According to DD-RSH-CAM, Cr on In's site in zinc-blende InP in F-43m (remark: this charge state isn't settled) has a shortest Cr–P bond length, q = +1 of 2.42 Å, a Cr off-site displacement, q = +1 of 0.11 Å, a shortest Cr–P bond length, q = 0 of 2.41 Å, a Cr off-site displacement, q = 0 of 0.06 Å, a shortest Cr–P bond length, q = -1 of 2.45 Å and a Cr off-site displacement, q = -1 of 0.03 Å.